Calculated properties

| Formula | Space group | System | Theory | Remark | Result |
|---|---|---|---|---|---|
| SnTi2Se6 (tin titanium selenide) | C2/m | - | rVV10 | - | theoretical density 5.111 g/cc; avg. NN distance r_NN 2.593 Å; a-axis length 12.56 Å; unit cell dimension b 3.701 Å; lattice constant c 10.66 Å; conventional-cell β 115.5 ° |
| ordered Mg0.25Zn0.75Se | P3m1 | - | r²SCAN | - | theoretical density 4.718 g/cc; avg. NN distance r_NN 2.465 Å; a-axis length 4.048 Å; lattice constant c 13.30 Å; average Se-site bond length (4 nearest neighbors) 2.485 Å |
| RuPtRhAl3 intermetallic | Amm2 | - | r²SCAN | - | theoretical density 9.416 g/cc; avg. NN distance r_NN 2.513 Å; a-axis length 4.123 Å; unit cell dimension b 4.151 Å; lattice constant c 9.893 Å; average Rh-site bond length (12 nearest neighbors) 2.713 Å |
| Pb4MgS3Se2 | I4mm | - | r²SCAN | - | theoretical density 6.970 g/cc; avg. NN distance r_NN 2.771 Å; a-axis length 4.215 Å; lattice constant c 29.69 Å; average Mg-site bond length (6 nearest neighbors) 2.863 Å |
| Cd2MgCaSe4 (cadmium magnesium calcium selenide) | P2/m | - | r²SCAN | - | theoretical density 5.403 g/cc; avg. NN distance r_NN 2.825 Å; a-axis length 6.951 Å; unit cell dimension b 4.051 Å; lattice constant c 7.007 Å; conventional-cell β 109.5 ° |
| Zn2Ga2Sn2Bi5Sb | C2 | - | r²SCAN | - | theoretical density 6.945 g/cc; avg. NN distance r_NN 2.735 Å; a-axis length 6.460 Å; unit cell dimension b 19.18 Å; lattice constant c 6.463 Å; conventional-cell β 90.60 ° |
| Hf4WCr | P4/mmm | - | r²SCAN | - | theoretical density 13.39 g/cc; avg. NN distance r_NN 2.863 Å; a-axis length 3.373 Å; lattice constant c 10.35 Å; average Hf-site bond length (14 nearest neighbors) 3.155 Å |
| CsIrTe2 | R-3m | - | r²SCAN | - | theoretical density 7.771 g/cc; avg. NN distance r_NN 2.971 Å; a-axis length 4.160 Å; lattice constant c 24.82 Å; average Te-site bond length (3 nearest neighbors) 2.713 Å |
| ordered Zn0.5Hg0.5BiAs | Pm | - | GGA-PBEsol | - | theoretical density 9.620 g/cc; avg. NN distance r_NN 2.725 Å; a-axis length 5.098 Å; unit cell dimension b 4.009 Å; lattice constant c 7.042 Å; conventional-cell β 90.58 ° |
| Sc3AlB8 (scandium aluminum boride) | P6/mmm | - | r²SCAN | - | theoretical density 3.567 g/cc; avg. NN distance r_NN 2.021 Å; a-axis length 6.212 Å; lattice constant c 3.460 Å; average distance from Sc to its 12 nearest neighbors 2.494 Å; average distance from Al to its 12 nearest neighbors 2.483 Å |
| ordered LiSn0.5Ge0.5SeS | Cm | - | HSE06 | - | theoretical density 3.833 g/cc; avg. NN distance r_NN 2.389 Å; a-axis length 8.377 Å; unit cell dimension b 9.534 Å; lattice constant c 6.002 Å; conventional-cell β 129.4 ° |
| Cu2Ag intermetallic | Fd-3m | - | r²SCAN | - | theoretical density 9.602 g/cc; avg. NN distance r_NN 2.571 Å; a-axis length 6.876 Å; average Ag-site bond length (16 nearest neighbors) 2.882 Å |
| Y4Ge2Br3Cl | Cm | - | r2SCAN+D3(BJ) | - | theoretical density 4.555 g/cc; avg. NN distance r_NN 2.869 Å; a-axis length 20.65 Å; unit cell dimension b 4.106 Å; lattice constant c 7.106 Å; conventional-cell β 110.1 ° |
| SnGe3RuP4 | P1 | - | HSE06 | - | theoretical density 5.480 g/cc; avg. NN distance r_NN 2.382 Å; a-axis length 5.149 Å; unit cell dimension b 5.841 Å; lattice constant c 6.438 Å; average distance from Ge to its 4 nearest neighbors 2.412 Å |
| Ba2CrSbSO5 | I4mm | - | r²SCAN | - | theoretical density 6.292 g/cc; avg. NN distance r_NN 2.222 Å; a-axis length 5.791 Å; lattice constant c 8.822 Å; average Sb-site bond length (5 nearest neighbors) 2.015 Å |
| Mg2LaTaSe6 | R-3 | - | r²SCAN | - | theoretical density 5.373 g/cc; avg. NN distance r_NN 2.645 Å; a-axis length 7.040 Å; lattice constant c 18.19 Å; average Mg-site bond length (6 nearest neighbors) 2.757 Å |
| CsAcTeSe | R3m | - | r²SCAN | - | theoretical density 5.495 g/cc; avg. NN distance r_NN 3.352 Å; a-axis length 4.737 Å; lattice constant c 26.43 Å; average Te-site bond length (3 nearest neighbors) 3.347 Å |
| YSc2Ga3N6 (yttrium scandium gallium nitride) | P-3m1 | - | r²SCAN | - | theoretical density 5.985 g/cc; avg. NN distance r_NN 2.203 Å; a-axis length 3.146 Å; lattice constant c 15.28 Å; average Ga-site bond length (6 nearest neighbors) 2.173 Å |
| Ti3AlC (titanium aluminum carbide) | Pm-3m | +0.75% uniaxial strain along [110] | r²SCAN | - | theoretical density 4.174 g/cc; avg. NN distance r_NN 2.256 Å; shortest center-to-vertex distance in the C coordination polyhedron 2.081 Å; distance from carbon to the furthest atom in its first coordination sphere 2.089 Å; average lateral strain -0.182 % |
| Mn2Mo intermetallic | I4/mmm | - | r²SCAN | doubtful | theoretical density 7.870 g/cc; avg. NN distance r_NN 2.634 Å; a-axis length 3.181 Å; lattice constant c 8.586 Å; average Mn-site bond length (14 nearest neighbors) 2.846 Å |
| TlHI2 | I4/mcm | - | r²SCAN | - | theoretical density 5.633 g/cc; avg. NN distance r_NN 2.347 Å; a-axis length 8.076 Å; lattice constant c 8.302 Å; avg. NN distance (I) 1.911 Å |
| Y3Au3Ag3AlGa2 | Imm2 | - | r²SCAN | - | theoretical density 9.525 g/cc; avg. NN distance r_NN 2.862 Å; a-axis length 4.775 Å; unit cell dimension b 14.32 Å; lattice constant c 6.872 Å; average distance from Al to its 8 nearest neighbors 2.832 Å |
| KNa2P (potassium sodium phosphide) | Fm-3m | - | GGA-PBEsol | - | theoretical density 2.098 g/cc; avg. NN distance r_NN 3.102 Å; a-axis length 7.163 Å; average P-site bond length (8 nearest neighbors) 3.102 Å |
| calcium indium oxide | P21/m | - | r²SCAN | - | theoretical density 5.608 g/cc; avg. NN distance r_NN 2.150 Å; a-axis length 6.279 Å; unit cell dimension b 4.299 Å; lattice constant c 7.359 Å; conventional-cell β 95.84 ° |